With harmonic transition-state theory on RPBE//rev-vdW-DF2, we obtain for the reaction Ir(acac)(CO)2* → Ir(acac)(CO)* + CO* on Ir(111) precovered with 5.6 CO per nm² (1.61 nm² cell, acac: acetylacetonate) (remark: may be too fast, as any rise to the separated fragments isn't counted) a log10 of the reaction probability per collision from the gas (300 °C, if the layer doesn't block it) of -14.6.
Calculations on the reaction HCOOH* → HCO* + OH* on Ru(0001) precovered with 9.8 O per nm² (1.02 nm² cell) with harmonic transition-state theory on r2SCAN+rVV10//rev-vdW-DF2 (remark: the same calculation in rev-vdW-DF2 missed its lab check on clean surfaces' barriers; the barrier may be too high, as the path starts above the reactants' lowest state; the layer rearranges into a higher form than its reference, and a lower one may exist; any barrier to entering the layer is left out) yield a log10 of the reaction probability per collision from the gas (300 °C, if the layer doesn't block it) of -2.1.
With harmonic transition-state theory on optB88-vdW//rev-vdW-DF2, we obtain for the surface reaction SiH(CH3)3_ads → Si(CH3)3_ads + H_ads on Mo(110) with 10.7 × 10¹⁴ cm⁻² of preadsorbed O (slab cell with a surface area of 1.12 nm²) (remark: the same calculation in rev-vdW-DF2 missed its lab check on clean surfaces' barriers; the layer has a lower arrangement that the search missed; the barrier may be too high, as the path starts above the reactants' lowest state; the saddle has no imaginary mode on a rigid slab; any barrier to entering the layer is left out; may be too fast, as any rise to the separated fragments isn't counted) a log10 of the reaction probability per collision from the gas (300 °C, if the layer doesn't block it) of -1.8.
Calculations on AlCl3* dissociation to AlCl2* and Cl* on the Al/Rh-terminated RhAl(110) surface at a preadsorbed F coverage of 11.9 nm⁻² (slab cell with a surface area of 1.01 nm²) with harmonic transition-state theory on r2SCAN+rVV10//rev-vdW-DF2 (remark: the same calculation in rev-vdW-DF2 missed its lab check on clean surfaces' barriers; the surface itself rearranges; counts from the reactant's rearranged layer; may include a further rebuilding of the surface; any barrier to entering the layer is left out; may be too fast, as any rise to the separated fragments isn't counted) yield a log10 of the reaction probability per collision from the gas (300 °C, if the layer doesn't block it) of 0.0.
With harmonic transition-state theory on RPBE//rev-vdW-DF2, we obtain for the reaction Ru(tmm)(CO)3* → Ru(tmm)(CO)2* + CO* on Al-terminated RuAl(100) precovered with 14.9 Al per nm² (1.61 nm² cell, tmm: trimethylenemethane) (remark: the saddle has no imaginary mode on a rigid slab; the surface itself rearranges; the layer is metastable; may be too fast, as any rise to the separated fragments isn't counted) a log10 of the reaction probability per collision from the gas (300 °C) of -10.9.
Calculations on HCOOH* → HCO* + OH* on rhodium(111) with a preadsorbed acac layer of 1.3 acac per nm² (1.57 nm² cell, acac: acetylacetonate) with harmonic transition-state theory on RPBE//rev-vdW-DF2 (remark: the barrier may be too high, as the path starts above the reactants' lowest state; any barrier to entering the layer is left out) yield a log10 of the reaction probability per collision from the gas (300 °C, if the layer doesn't block it) of -11.0.
Calculations on Al(C2H5)2I(a) → Al(C2H5)2(a) + I(a) on the Al-terminated (001) face of θ-CuAl2 with harmonic transition-state theory on RPBE//rev-vdW-DF2 yield a log10 of the reaction probability per collision from the gas (300 °C) of -2.6.
With harmonic transition-state theory on RPBE//rev-vdW-DF2, we obtain for the reaction Si2Cl6* → SiCl2SiCl3* + Cl* on Si-terminated Mo3Si(110) precovered with 3.0 CO per nm² (1.35 nm² cell) (remark: any barrier to entering the layer is left out; DFT didn't follow the whole path; may be too fast, as any rise to the separated fragments isn't counted) a log10 of the reaction probability per collision from the gas (300 °C, if the layer doesn't block it) of -16.1.